DFT results

Calculations on Au substituting for Pd (Au_Pd) (site 2 of 2) in Pd2P2O7 (space group C2/c, #15) (1 in 8) with DFT (r2SCAN) yield a net spin moment of the cell of 1 μB and a largest spin moment on one atom of 0.547 μB. Calculations on Rh substituting for Zr in ZrO2 (space group P42/nmc) (1 in 16) with r²SCAN+rVV10 yield a net spin moment of the cell of 1 μB and a largest spin moment on one atom of 0.612 μB. With BEEF-vdW, we obtain for a neutral La-site vacancy (V_La) in LuLaCs2S4 (space group P-3m1, #164) (32-atom cell) a net spin moment of the cell of 3 μB and a largest spin moment on one atom of 0.293 μB. With AK13, we obtain for Rh substituting for Cu in delafossite ScCuO2 (space group R-3m) (1 in 13) (remark: doubtful) a net spin moment of the cell of 0.005 μB and a largest spin moment on one atom of 0.001 μB. Calculations on Sb substituting for Pt (Sb_Pt) in PtTeCl2 (space group P21/m, #11) (1 in 8) with DFT (r2SCAN) yield a net spin moment of the cell of 1 μB and a largest spin moment on one atom of 0.157 μB. Calculations on a neutral native Br interstitial (Br_i) in vacancy-ordered double perovskite TiRb2Br6 (36-atom cell) with r²SCAN+D3(BJ)-ATM (remark: doubtful) yield a net spin moment of the cell of 0.000 μB and a largest spin moment on one atom of 0.084 μB. Calculations on a neutral Sc-site vacancy (V_Sc) (site 2 of 4) in Al3Sc4N7 (space group Cm, #8) (42-atom cell) with optB88-vdW (remark: doubtful: the moment doesn't fit the electron count, so bands are partly filled on this k-mesh) yield a net spin moment of the cell of 1.179 μB and a largest spin moment on one atom of 0.240 μB. With HSEsol, we obtain for a neutral O-site vacancy (V_O) (next to 1 Cr and 2 Pd) in a sheet of Pd2CrO6 (27-atom cell) a net spin moment of the cell of 6 μB and a largest spin moment on one atom of 2.114 μB. Calculations on Mn substituting for Sb (5-fold site) in stibnite Sb2S3 (space group Pnma) (1 in 16) with rVV10 yield a net spin moment of the cell of 4 μB and a largest spin moment on one atom of 3.464 μB. Calculations on a neutral Na vacancy (14-fold site) in Na5CuO2Te (space group P4/mmm) (36-atom cell) with DFT-PBEsol (remark: doubtful) yield a net spin moment of the cell of 0.403 μB and a largest spin moment on one atom of 0.081 μB. Calculations on Lu substituting for Mg (Lu_Mg) (4-fold site) in hexagonal Mg3BN3 (1 in 24) with AM05+U (remark: doubtful) yield a net spin moment of the cell of 0.556 μB and a largest spin moment on one atom of 0.014 μB. Calculations on Se substituting for Br (Se_Br) in NbOCl2Br (space group C2, #5) (1 in 6) with r²SCAN+D3(BJ)-ATM yield a net spin moment of the cell of 1 μB and a largest spin moment on one atom of 0.609 μB. Calculations on Ir substituting for Pt (Ir_Pt) in L12 Pt3Mn (space group Pm-3m, #221) (1 in 24) with HISS (remark: doubtful) yield a net spin moment of the cell of 41.84 μB. With r²SCAN+rVV10, we obtain for Au substituting for Mg (site 1 of 3) in Mg2ZnO3 (space group Cmmm) (1 in 16) a net spin moment of the cell of 1 μB and a largest spin moment on one atom of 0.526 μB. With DFT (r2SCAN), we obtain for a neutral native O interstitial (O_i) in FeScBa2O6 (space group Fm-3m, #225) (40-atom cell) (remark: not the ground state) a net spin moment of the cell of 12 μB and a largest spin moment on one atom of 2.420 μB. With MVS, we obtain for Zn substituting for In (Zn_In) in BiInO4 (space group P2/c, #13) (1 in 4) a net spin moment of the cell of 1 μB and a largest spin moment on one atom of 0.397 μB. With DFT (r2SCAN), we obtain for Ge substituting for B (next to 1 F and 3 O) in BiB2O4F (space group P32) (1 in 6) (remark: doubtful: the cell isn't fully relaxed) a net spin moment of the cell of 1 μB and a largest spin moment on one atom of 0.150 μB. With PBE0-1/3, we obtain for Se substituting for Sb (Se_Sb) (site 2 of 2) in B6P3AsSb2 (space group Cm, #8) (1 in 12) (remark: doubtful) a net spin moment of the cell of 0.500 μB and a largest spin moment on one atom of 0.155 μB. With DFT (r2SCAN), we obtain for Gd substituting for Ca (Gd_Ca) in scheelite-type MoCaO4 (space group I41/a, #88) (1 in 4) a net spin moment of the cell of 7.998 μB and a largest spin moment on one atom of 6.768 μB. Calculations on Sb substituting for Be (Sb_Be) in orthorhombic BeSiN2 (1 in 8) with r²SCAN+D3(BJ) yield a net spin moment of the cell of 1 μB. Calculations on Ni substituting for Co (Ni_Co) in CoAuO2 (space group P63/mmc, #194) (1 in 8) with DFT-PBEsol yield a net spin moment of the cell of 0.966 μB and a largest spin moment on one atom of 0.794 μB. Calculations on vanadium substituting for Cr in K2MgH4Cr2O10 (space group P-1, #2) (1 in 6) with DFT-PBEsol (remark: doubtful: the cell isn't fully relaxed) yield a net spin moment of the cell of 1 μB and a largest spin moment on one atom of 0.260 μB. With DFT-PBEsol, we obtain for Ti substituting for Sc (Ti_Sc) (site 3 of 4) in In3Sc5N8 (space group P2/m, #10) (1 in 10) (remark: doubtful) a net spin moment of the cell of 0.179 μB and a largest spin moment on one atom of 0.094 μB. Calculations on a neutral N-site vacancy (V_N) in NiCsC2N2Br (space group I4/mmm, #139) (28-atom cell) with DFT (r2SCAN) yield a net spin moment of the cell of 5 μB and a largest spin moment on one atom of 1.628 μB. Calculations on a neutral As-site vacancy (V_As) (site 2 of 6) in Al4GaInAs6 (space group Cm, #8) (36-atom cell) with r²SCAN+D3(BJ)-ATM yield a net spin moment of the cell of 1 μB and a largest spin moment on one atom of 0.113 μB. With hybrid DFT (HSE06), we obtain for Al substituting for Zn (Al_Zn) (next to 4 Ir and 4 Zn) in Zn2IrTa (space group F-43m, #216) (1 in 16) (remark: doubtful) a net spin moment of the cell of 0.250 μB and a largest spin moment on one atom of 0.029 μB. With DFT (r2SCAN), we obtain for Sn substituting for Ta (Sn_Ta) in Ta2O5 (space group Cmmm, #65) (25% Sn) a net spin moment of the cell of 1 μB and a largest spin moment on one atom of 0.156 μB. Calculations on a neutral Fe vacancy in Na2NiFeF7 (space group Imma) (44-atom cell) with HSEsol (remark: not the ground state) yield a net spin moment of the cell of 20 μB and a largest spin moment on one atom of 4.255 μB. Calculations on a neutral O-site vacancy (V_O) (2-fold site) in Ru2NaRb3O8 (space group P-3m1, #164) (42-atom cell) with DFT (r2SCAN) yield a net spin moment of the cell of 12 μB and a largest spin moment on one atom of 1.014 μB. With DFT-PBEsol, we obtain for a neutral Zn-site vacancy (V_Zn) (site 2 of 3) in ZnMgSe2 (space group P3m1, #156) (36-atom cell) (remark: doubtful) a net spin moment of the cell of 0.147 μB and a largest spin moment on one atom of 0.037 μB. With TASK, we obtain for Zr substituting for Sr (Zr_Sr) in WSrO4 (space group C2/c, #15) (1 in 4) a net spin moment of the cell of 0.000 μB and a largest spin moment on one atom of 0.767 μB. Calculations on Al substituting for Ge (Al_Ge) (site 1 of 2) in Hf3Ge3N8 (space group C2, #5) (1 in 6) with BEEF-vdW yield a net spin moment of the cell of 0.999 μB and a largest spin moment on one atom of 0.132 μB.